Simulation summary

compound; symmetry; case; functional; remark; result; experimental value
Tl2SnTe3; C2/m; +2.4% biaxial strain in the (001) plane; rev-vdW-DF2; -; "distance from tellurium to the furthest atom in its first coordination sphere 2.874 Å; out-of-plane strain ε⊥ for the (001) orientation -1.738 %"; -
ZrTiMo2Si4; #25; -1% uniaxial strain along [001]; r²SCAN; -; volume per atom 15.7 Å^3/atom; -
A15 V3Ge; -; -; r²SCAN; -; "ρ_calc 7.032 g/cm^3; mean nearest-neighbor separation 2.440 Å; unit cell dimension a 4.740 Å; average distance from the Ge site to its 12 nearest neighbors 2.650 Å"; a = 4.769 Å (beta-W type (A15), X-ray diffraction)
CuGaO2; #36; at 2.5 GPa; GGA-PBE; doubtful; electronic DOS in a window of about ±0.2 eV centered on the Fermi energy 0.101 states/eV per atom; -
AgScS2; R3m; -; PET-OMat-S (machine-learned potential); -; volume per atom 21.1 Å^3/atom; -
MgSn2O5; Cmcm; -; SCAN; -; computed smallest direct gap 2.605 eV; -
ScPb2NbO6; Amm2; -; LAK; -; volume per atom 14.5 Å^3/atom; -
Hf4N3; #139; +1.5% uniaxial strain along [001]; GGA-PBEsol; -; "electronic DOS in a window of about ±0.2 eV centered on the Fermi energy 0.418 states/eV per atom; strain energy Es 2.990 meV/atom; longitudinal stress in uniaxial tension (+) or compression (−) 5.231 GPa"; -